{"compound": "tetragonal Co₄Ni₃Ga", "space_group": "I4/mmm", "system": "biaxially strained by +1% in the (001) plane, cell otherwise fixed", "method": "PBEsol", "magnetic moment per atom [Bohr magnetons per atom]": 0.91}
{"compound": "Ti3VO8", "space_group": "C222", "system": "-2.25% biaxial strain in the (100) plane, other dimensions held", "method": "PBEsol", "magnetic moment per atom [Bohr magnetons per atom]": 0.08}
{"compound": "monoclinic CoNi₅", "space_group": "C2/m", "system": "+1% equibiaxial strain in (001)", "method": "PBEsol", "magnetic moment per atom [Bohr magnetons per atom]": 0.80}
{"compound": "orthorhombic Sr₂V₂O₅", "space_group": "Pmmm", "method": "LDA", "magnetic moment per atom [Bohr magnetons per atom]": 0.00}
{"compound": "tetragonal Fe₂Ru₉Cu", "space_group": "P4/mmm", "method": "rMS-RPBEl", "magnetic moment per atom [Bohr magnetons per atom]": 0.11}
{"compound": "tetragonal FeNi₂Ga", "space_group": "P4/mmm", "method": "MS-PBEl", "magnetic moment per atom [Bohr magnetons per atom]": 0.86, "observed": "FeNi2Ga (orthorhombic martensite): saturation moment per atom = 0.792 μB (5 K)"}
{"compound": "trigonal BaRuSbO₆", "space_group": "P312", "method": "MS-B86bl", "magnetic moment per atom [Bohr magnetons per atom]": 0.33}
{"compound": "rock-salt CrC", "system": "biaxially strained by -3% in the (001) plane, cell otherwise fixed", "method": "PBEsol", "magnetic moment per atom [Bohr magnetons per atom]": 0.00}
{"compound": "orthorhombic FePt₂Zn", "space_group": "Pmmm", "system": "magnetic configuration: parallel", "method": "HSE06", "magnetic moment per atom [Bohr magnetons per atom]": 0.98}
{"compound": "Cu2CoSn", "space_group": "F-43m", "system": "on the lattice of Au2CoSn", "method": "r2SCAN", "magnetic moment per atom [Bohr magnetons per atom]": 0.48}
{"compound": "monoclinic Co₂Pt₂CuRu₂", "space_group": "Pm", "method": "r2SCAN+rVV10", "magnetic moment per atom [Bohr magnetons per atom]": 0.64}
{"compound": "tetragonal O", "space_group": "P4₂/mnm", "system": "P = 6 GPa", "method": "r2SCAN+D3(BJ)", "magnetic moment per atom [Bohr magnetons per atom]": 1.00}
{"compound": "tetragonal Ru₂CoPtNi₂", "space_group": "P4mm", "method": "r2SCAN", "magnetic moment per atom [Bohr magnetons per atom]": 0.46}
{"compound": "tetragonal NbCrF₆", "space_group": "P4/mmm", "system": "at the lattice parameters of NbMoF₆", "method": "PBEsol", "magnetic moment per atom [Bohr magnetons per atom]": 0.49}
{"compound": "tetragonal TaCrIr₆", "space_group": "P4/mmm", "method": "PBEsol", "magnetic moment per atom [Bohr magnetons per atom]": 0.15}
{"compound": "C4H14I2CoN2O6", "space_group": "P21/c", "method": "PBEsol", "magnetic moment per atom [Bohr magnetons per atom]": 0.10}